Calculated properties

Q: What does r2SCAN give for a CoAu8(1 0 0) slab in I4/mmm, tetragonal (13.0 Å thick) (remark: not the ground state)?
A: The vacuum work function is 4.86 eV.

Task: estimate the BEEF-vdW result for a rhenium atom occupying a cobalt lattice site in PtCoO2 delafossite (1 of 7 replaced) (remark: doubtful: it includes the strain energy of another functional's geometry).
Answer: substitution energy 1.75 eV

Task: estimate the rev-vdW-DF2 result for an atomically thin sheet of Ta2Mo3S5Se5 in Cm, monoclinic (2 monolayers).
Answer: D(E) averaged from about 0.2 eV below to about 0.2 eV above EF 0.420 states/eV per atom

Q: What does r2SCAN give for a germanium atom occupying an indium lattice site in LaInAl in P31m, trigonal (1 of 9 replaced)?
A: The D(E) averaged from about 0.4 eV below to about 0.4 eV above EF is 0.546 states/eV per atom.